| formula | case | method | remark | result |
|---|---|---|---|---|
| amorphous HfO₂ film on amorphous In₃GaZn₂O₈ | model's 4 Hf atoms bonded to eight O in the amorphous HfO2 in a stack | PBEsol on HSE06 geometries | atoms' shifts narrowly missed their lab check; one small model of the interface; the frozen core made Hf's shifts 21% too large in test molecules | mean initial-state Hf 4f binding energy shift relative to the average in the amorphous HfO₂ interior -0.01 eV; minimum Hf 4f binding energy shift without final-state screening, measured from the average line inside the amorphous HfO₂ -0.38 eV; maximum initial-state Hf 4f core-level shift relative to the mean line inside the amorphous HfO₂ 0.48 eV |
| monoclinic HfO2(010) between Pt(111) electrodes | model's 3 Hf atoms bonded to six O in the monoclinic HfO2(010) in a stack | PBEsol on r²SCAN geometries | atoms' shifts narrowly missed their lab check; one small model of the interface; the shift's zero is unsure by a few tenths of an eV; the frozen core made Hf's shifts 21% too large in test molecules | average initial-state Hf 4f XPS shift from the mean binding energy in the monoclinic HfO₂(010) region 3–5.5 Å away from the metal -0.37 eV; lowest initial-state ΔE_B(Hf 4f) w.r.t. the mean E_B of sites 3–5.5 Å from the metal in monoclinic HfO₂(010) -0.65 eV; maximum initial-state Hf 4f core-level shift relative to the mean line in monoclinic HfO₂(010) at 3 to 5.5 Å from the metal 0.00 eV |
| amorphous HfO2 on monolayer MoS2 | model's 22 Hf atoms bonded to seven O in the amorphous HfO2 in a stack | PBEsol on HSE06+D3(BJ) geometries | atoms' shifts narrowly missed their lab check; one small model of the interface; the frozen core made Hf's shifts 21% too large in test molecules | mean initial-state Hf 4f binding energy shift relative to the average in the amorphous HfO₂ interior 0.05 eV; minimum Hf 4f binding energy shift without final-state screening, measured from the average line inside the amorphous HfO₂ -0.45 eV; maximum initial-state Hf 4f core-level shift relative to the mean line inside the amorphous HfO₂ 0.49 eV |
| amorphous HfO2 between TaN(001) electrodes | model's 5 Hf atoms bonded to five O and one N in the amorphous HfO2 in a stack | PBEsol on r²SCAN geometries | atoms' shifts narrowly missed their lab check; one small model of the interface; the shift's zero is unsure by a few tenths of an eV; the frozen core made Hf's shifts 21% too large in test molecules | site-averaged initial-state Hf 4f XPS shift relative to the mean line 3 to 5.5 Å away from the metal in amorphous HfO₂ -0.37 eV; minimum Hf 4f initial-state CLS with respect to the average line position 3–5.5 Å from the metal in a-HfO₂ -0.47 eV; maximum initial-state ΔE_B(Hf 4f) relative to the mean E_B at 3–5.5 Å from the metal in amorphous HfO₂ -0.22 eV |